r2SCAN+rVV10 run on non-polar orthorhombic (Pbcn) Hf0.5Zr0.5O2 with Mo on 12.5% of the cation sites and charge-compensating vacancies on 6.25% of the cation sites, stress-free, one quasi-random Zr14Hf12Mo4O64 cell finished: effective coordination number of Mo = 5.0, mean bond length of Mo = 1.870 Å, effective coordination number of Hf = 6.1, mean bond length of Hf = 2.100 Å, effective coordination number of Zr = 5.9, mean bond length of Zr = 2.110 Å
CCSD(T)//ωB97X-D3(BJ) run on gas-phase dissociative ionization e⁻ + ZnMeCl → ZnCl + CH3⁺ + 2 e⁻ (remark: not checked against measurements) finished: thermochemical threshold energy at 0 K = 13.11 eV
LDA on r2SCAN+rVV10 geometries run on unsupported slab model of β-Ga2O3(-201) built from 2 cation layers of the C2/m crystal, indexed on a 12.2 × 3.0 × 5.8 Å cell, bare (remark: not checked against measurements; the film left that phase as it relaxed, and what it became depends on the search) finished: excess energy per surface area (mean of both faces, relative to the crystal) = 0.923 J/m², energy relative to the bulk β (C2/m) phase = 645.6 meV per cation, magnitude of the difference between its faces' vacuum levels = 1.17 eV
r²SCAN run on N interstitial in an electrode/dielectric/electrode stack of (010)-oriented monoclinic ZrO2 between TiN(001), 2.0 Å from the electrode's outer plane at interface 1, 9.2×10¹³ per cm² (remark: one site in one model; the defect moves or rebonds away from this site) finished: number of Bader electrons that the electrode gains from the defect = -1.11, length of the N atom's shortest bond, to Ti = 2 Å, Bader charge of the N atom = -1.65 e
r2SCAN+rVV10 run on bare cubic TaN(100), distorted, surface Ta atom (bonded to 5 N, and to C of the adsorbate; 0.7 Å below the adsorbate-free surface's top heavy atom) beside reacted hexafluorobutadiene (split into C4F2 (on N and Ta) and 4 × F (on Ta)), coverage 0.65 per nm² (remark: the thin slab distorts; the surface is metastable, as it has a lower form; other products may be lower) finished: shortest bond length Ta-N = 2.21 Å, longest bond length Ta-N = 2.28 Å, bond length Ta-C (to the adsorbate) = 2.13 Å
rev-vdW-DF2 run on Th2S3-type Ti2O3 finished: highest phonon frequency, without LO-TO splitting = 682 cm-1, zero-point energy = 0.076 eV/atom, vibrational entropy at 298 K per mole of formula units = 68.1 J/(mol K)
harmonic transition-state theory on RPBE//rev-vdW-DF2 run on reaction Ti(NH3)CpCl3* → Ti(NH2)CpCl3* + H* on N/Ti-terminated TiN(100) finished: log10 of the forward rate constant in s⁻¹ (200 °C) = 5.7, log10 of the forward rate constant in s⁻¹ (300 °C) = 6.9, log10 of the forward rate constant in s⁻¹ (400 °C) = 7.6, log10 of the backward rate constant in s⁻¹ (300 °C, per site at unit coverages) = 4.4
r2SCAN+rVV10//rev-vdW-DF2 run on dissociation RuO(Me-amd)* → RuO* + Me-amd* on the Ru(10-11) surface, Me-amd: N,N'-dimethylacetamidinate (remark: the same calculation in rev-vdW-DF2 missed its lab check) finished: activation barrier from the adsorbed reactant = 0.65 eV
harmonic transition-state theory on r2SCAN+rVV10//rev-vdW-DF2 run on SiHCl(a) → SiH(a) + Cl(a) on the W(110) facet (remark: the same calculation in rev-vdW-DF2 missed its lab check on barriers) finished: log10 of the forward rate constant in s⁻¹ (200 °C) = 5.6, log10 of the forward rate constant in s⁻¹ (300 °C) = 6.7, log10 of the forward rate constant in s⁻¹ (400 °C) = 7.5, log10 of the backward rate constant in s⁻¹ (300 °C, per site at unit coverages) = -0.7
rev-vdW-DF2 run on SiF2(a) → SiF(a) + F(a) on the Mo(110) surface with a preadsorbed oxygen density of 10.7 atoms/nm², 1.12 nm² cell (remark: the layer has a lower arrangement that the search missed; the layer rearranges into a higher form than its reference, and a lower one may exist) finished: Si-F distance in the transition state (breaking bond) = 2.16 Å, magnitude of the transition state's imaginary frequency (rigid slab) = 227 cm-1, net Bader charge on the adsorbate in the transition state = -0.55 e, zero-point correction to the forward barrier = -0.03 eV
RPBE run on isolated Ag adatom on Ni(111) (remark: the same calculation in r2SCAN+rVV10 missed its lab check on metal adatoms) finished: adsorption energy from the free atom (negative if bound) = -1.971 eV
r²SCAN run on InGaZnO4 in the amorphous phase, Ga atom (bonded to 4 O; 3.26 Å from the defect) at an O vacancy holding two H (charge +2; as one H on metal and a hydroxyl; the missing O was bonded to 3 In and 1 Zn; nearest metals In at 1.8 Å, Zn at 2.0 Å, In at 2.4 Å, In at 2.6 Å and Ga at 3.5 Å) (remark: not checked against measurements; a learned potential made the glass; includes a lasting rearrangement of the glass; without the cell's charged background, about 0.2 eV higher per unit of positive charge; with the core hole its sign may differ) finished: initial-state Ga 1s binding-energy shift (relative to its element's mean in the defect-free film) = 0.28 eV, initial-state Ga 1s binding-energy shift (relative to the same atom without the defect) = -0.10 eV